First-principles data

With rev-vdW-DF2, we obtain for CH3C(CH2)CH2 on Mo(321) a shortest bond from adsorbate C to surface Mo of 2.22 Å and a longest C-C bond length within the adsorbate of 1.50 Å.